| compound | system | functional | remark | result |
|---|---|---|---|---|
| the reaction HCHO* → HCO* + H* on Ru(0001) | - | RPBE//rev-vdW-DF2 | not checked against measurements | reaction energy at infinite separation of the adsorbed species -0.37 eV |
| a-SiO₂ (4.1 OH/nm²) | reaction Ru(tmm)(CO)3 → Ru(tmm)(CO)2* + CO (Ru(tmm)(CO)3 = tricarbonyl(trimethylenemethane)ruthenium) at a full inhibitor layer of trimethoxy(propyl)silane (bound by Si(nPr)(OMe)3 + H* → SiC5H13O2* + CH4O; 2.8 per nm²), less one molecule per cell,, lateral cell area: 1.45 nm² | ωB97M-V//r²SCAN+rVV10 | not checked against measurements; one patch of a glass that a learned potential made; the slab has a lower form | adsorbed-product state energy with respect to the isolated reactants 0.38 eV |
| CCC(ads) → C2(ads) + C(ads) on Si-terminated TaSi₂(10-12) | - | r²SCAN+rVV10//rev-vdW-DF2 | not checked against measurements; the surface itself rearranges | reaction energy at infinite separation of the adsorbed species 1.03 eV |
| amorphous HfO2 with 6.7 OH per nm² | reaction HfCp2Me2 → Hf(C5H5)2Me* + Me* (HfCp2Me2 = bis(cyclopentadienyl)dimethylhafnium), 1.19 nm² cell | ωB97M-V//r²SCAN+rVV10 | not checked against measurements; one patch of a glass that a learned potential made | adsorbed-product state energy with respect to the isolated reactants -1.15 eV |
| reaction Ru(tmm)(CO)* → Ru(tmm)* + CO* on Ru/Si-terminated CsCl-type RuSi(110) | tmm: trimethylenemethane | optB88-vdW//rev-vdW-DF2 | this method puts whole depositions too far uphill | reaction energy at infinite separation of the adsorbed species 0.27 eV |
| bond scission of adsorbed CH₃CH that gives CH₃* and CH* on the Si-terminated (110) surface of Mo₃Si | - | optB88-vdW//rev-vdW-DF2 | not checked against measurements | reaction energy at infinite separation of the adsorbed species 0.00 eV |
| the reaction CH3NHCH2CH* → CH3NCH2CH* + H* on Ni/Si-terminated NiSi(111) | - | r²SCAN+rVV10//rev-vdW-DF2 | not checked against measurements | reaction energy at infinite separation of the adsorbed species -0.49 eV |
| CH₃CH₂O* → CH₃CHO* + H* on W(110) | - | RPBE//rev-vdW-DF2 | not checked against measurements | reaction energy at infinite separation of the adsorbed species -0.20 eV |